Simulation summary

Crystal	Space group	Case	Theory	Remark	Result
Ir(PF3) adsorbate on the Si-terminated (011) surface of IrSi (axis setting b < a < c) precovered with 16.5 Si atoms per nm²	-	lateral cell area: 1.57 nm²	optB88-vdW//rev-vdW-DF2	the same calculation in rev-vdW-DF2 missed its lab check on clean surfaces; the surface itself rearranges; the layer rearranges into a higher form than its reference, and a lower one may exist	formation energy (reference phases: Ir(s), HF(g), PH3(g), H2(g)) -4.04 eV; adsorption energy penalty vs. the clean surface (positive = weaker binding) -1.46 eV
hexagonal titanium aluminum nitride (Ti2AlN)	P6_3/mmc, no. 194	vacancy-mediated Fe diffusion, substitutional on the Al site, paired with V_Al	r2SCAN	not checked against measurements; activation energies built on it missed their lab check	Em in the (001) plane 0.84 eV; E_saddle,max (solute hops) − E_min (solute–vacancy pair) 0.79 eV
amorphous In-Ga-Zn oxide (In:Ga:Zn = 1:2:1)	-	Ga atom (bonded to 4 O; 3.72 Å from the defect) at an O vacancy holding one H (charge +1; as H on metal; the missing O was bonded to 1 In, 1 Ga and 1 Zn; nearest metals Ga at 1.8 Å, Zn at 2.3 Å, In at 2.6 Å, Ga at 3.2 Å and Zn at 3.3 Å)	r2SCAN	not checked against measurements; a learned potential made the glass; without the cell's charged background, about 0.2 eV higher per unit of positive charge; with the core hole its sign may differ	ΔEB(Ga 1s, initial state) with respect to the pristine-film Ga average 0.12 eV; Ga 1s binding energy shift in the initial-state approximation, relative to the same atom without the defect 0.13 eV
hydroxylated (-111) surface of monoclinic HfO2 with 2.3 terminal and 2.3 bridging OH groups per nm²	-	N atom (in C12H30N4W; bonded to C and W) of reacted W(NtBu)2(NMe2)2 (turned into C12H31N4OW (with OH from the slab, on Hf and O)), areal coverage of 0.57 per square nanometer	r2SCAN on r2SCAN+rVV10 geometries	other products may be lower	Bader charge on N in the ground state -1.15 e; QTAIM charge of N in the presence of the core hole, including the hole's charge -1.07 e; screening electrons gained by the adsorbate with the core hole (Bader count, which overstates charge transfer) 0.25
α-Ga2O3 in space group R-3c with Ti on 1.56% of its Ga sites, N(Ti) = 6.5×10²⁰ cm⁻³	-	neutral dopants repeated periodically, r2SCAN lattice constants of the undoped host, site symmetry 1, SOC neglected	TASK on r2SCAN geometries	not checked against measurements; another form is close in energy, and other methods may prefer it; one dopant per cell can't show mixed charge states	number of delocalized host-band carriers per dopant atom 0.00
alpha-Al2O3	R-3c, no. 167	H_i-Zn_Al, charge +2, spin 1, about C1 symmetry, nucleus: O with 3 Al at 1.91 to 2.00 Å, with the most spin	DD-PBE0 on HSE06 geometries	-	isotropic ¹⁷O hyperfine constant A_iso -31.0 MHz; anisotropic ¹⁷O hyperfine coupling constant b (A∥ = a + 2b) -63.6 MHz; e²qQ/h for ¹⁷O -13.5 MHz; atomic spin population (Voronoi partitioning) 0.844 electrons
clean Si(111)-2×2 with adatoms	-	band of the symmetric Ge-H stretch of GeH3 bonded to Si (2 modes per cell) at the reacting site after the step Ge2H6(g) → GeH3* + GeH3* (at an adatom and the nearest rest atom (bare Si and bare Si)), 1.5 nm² cell	r2SCAN+rVV10	not checked against measurements; the product may have lower forms	out-of-plane IR intensity per cell 82 km/mol
an extra Nb atom in amorphous Ta40W35Si25	-	relaxed from the largest voids, mean over sites	r2SCAN	this method missed its lab check; a learned potential made the glass; some hops don't start from their lowest state; the glass settled further at some sites; single hops understate the barrier to diffusion	lowest single-hop migration barrier 1.97 eV; solution energy at the saddle point of the lowest-barrier hop, relative to bulk Nb 3.24 eV